DFT results

amorphous InGaZnO4, Zn atom (bonded to 5 O at 1.93 to 2.25 Å), defect-free, quenched sample 3; r2SCAN with semicore states (remark: such values missed their lab check; a learned potential made the glass); ⁶⁷Zn quadrupolar coupling constant C_Q -31.7 MHz